Computed values

LAK on r2SCAN geometries run on amorphous InGaZnO4, O atom (bonded to 2 In and 2 Zn; 3.16 Å from the defect) at an O vacancy (charge 0; the missing O was bonded to 3 In and 1 Zn; nearest metals In at 1.5 Å, In at 2.0 Å, In at 2.4 Å, Zn at 2.5 Å and Zn at 3.1 Å) (remark: such values missed their lab check; a learned potential made the glass) finished: ¹⁷O C_Q = 3.57 MHz